First-principles data

We ran r²SCAN on Mg$_{6}$Ni$_{16}$As$_{7}$ (Fm-3m, No. 225) and found that its lowest plasmon energy ħω_pl is 19.10 eV.

We ran r²SCAN on Mn$_{3}$Co$_{8}$Si$_{5}$ (Pm-3m, No. 221) and found that its lowest plasmon energy ħω_pl is 21.43 eV.

When L12 Cu$_{3}$Al is calculated with r²SCAN, the lowest plasmon energy ħω_pl is 2.20 eV and the transparency bandwidth above the plasmon resonance is 0.00 eV.

We ran r²SCAN on Ni20Sn3B6 (Fm-3m) and found that its lowest plasmon energy ħω_pl is 19.21 eV.

We ran r²SCAN on Cr23C6-type Co$_{23}$B$_{6}$ and found that its lowest plasmon energy ħω_pl is 17.41 eV.

We ran r²SCAN on Ir$_{4}$PdAl$_{5}$ (P4/mmm, No. 123) and found that its lowest plasmon energy ħω_pl is 20.94 eV.

We ran r²SCAN on titanium aluminium carbide 312 MAX phase and found that its lowest plasmon energy ħω_pl is 12.75 eV and its hyperbolic window width is 0.00 eV.

We ran r²SCAN on VSn$_{2}$ (Fddd, No. 70) and found that its lowest plasmon energy ħω_pl is 15.20 eV.